Formula, Case, Method, Remark, Result
single NbOBr2 sheet adopting the NbOI2 crystal structure, "at +1% biaxial strain, relaxed from a polar start", r²SCAN+rVV10, not checked against measurements, shortest Nb–O interatomic distance for Nb with 6 neighbours 1.81 angstrom; longest Nb-O distance for 6-coordinate Nb 2.10 angstrom; shortest Nb–Br interatomic distance for Nb with 6 neighbours 2.59 angstrom; longest Nb-Br distance for 6-coordinate Nb 2.69 angstrom
gaseous NbO(OH)2⁺, "singlet, cation of: dihydroxooxoniobium", ωB97X-D3(BJ), -, center-to-ligand d_min(Nb–O) 1.658 angstrom; largest Nb–O separation between centre and ligand 1.835 angstrom; narrowest O–Nb–O angle 109 °; maximum O-Nb-O angle 112 °
an NbOI2-type monolayer of NbOCl2, "uniform polarization reversal at fixed lattice, at the transition state", r²SCAN+rVV10, not checked against measurements, shortest Nb–O interatomic distance for Nb with 6 neighbours 1.82 angstrom; longest Nb-O distance for 6-coordinate Nb 2.05 angstrom; shortest Nb–Cl interatomic distance for Nb with 6 neighbours 2.44 angstrom; longest Nb-Cl distance for 6-coordinate Nb 2.52 angstrom
gaseous Nb(OH)4⁻, "singlet, anion of: tetrahydroxoniobium", ωB97X-D3(BJ), -, center-to-ligand d_min(Nb–O) 1.948 angstrom; largest Nb–O separation between centre and ligand 2.018 angstrom; narrowest O–Nb–O angle 82 °; maximum O-Nb-O angle 168 °
gaseous NbO(OMe)⁺, "doublet, cation of: methoxooxoniobium", ωB97X-D3(BJ), -, center-to-ligand d_min(Nb–O) 1.657 angstrom; largest Nb–O separation between centre and ligand 1.806 angstrom; O-Nb-O bond angle 107 °
gaseous Nb(OH)5, -, PBE0-D3(BJ), -, shortest centre–ligand Nb–O bond length 1.885 angstrom; maximum Nb-O distance between the central atom and its ligands 1.946 angstrom; intrinsic atomic orbital (IAO) charge of the central Nb atom 1.90 e; Q_Bader of the central Nb 2.92 e